We ran RPBE on Mn in the Σ = 5 (210) symmetric tilt boundary of fcc Cu, tilt axis [001] (solute concentration per unit boundary area: 1.17 nm⁻²) (remark: the same calculation in r2SCAN missed its lab check) and found that its E_seg at the most stable site (reference: most stable site in bulk Cu, negative = bound) is -0.18 eV.